Calculations on a shorted MIM capacitor with a wurtzite AlN(0001) dielectric and Pt(111) electrodes (8 cation planes thick, fcc Pt strained to fit the film, abrupt single-domain model, with 2/3 N added for each outermost cation at its top interface, polarized toward the top interface) with PBEsol on r²SCAN+rVV10 geometries (remark: not checked against measurements; an electrode reconstructed; an electrode reconstructed in the reference capacitor; includes any change in the interface's reconstruction) yield a ΔE vs. the stoichiometric interface (ref. N2, 0 K, uncorrected) of 0.96 eV per N added. Calculations on a wurtzite AlN(0001) capacitor with Ru(0001) electrodes under short-circuit boundary conditions (8 cation planes thick, hcp Ru strained to fit the film, abrupt single-domain model, with 1/3 N added for each outermost cation at its top interface, polarized toward the top interface) with r²SCAN+rVV10 (remark: not checked against measurements; includes any change in the interface's reconstruction) yield a ΔE vs. the stoichiometric interface (ref. N2, 0 K, uncorrected) of -1.16 eV per N added.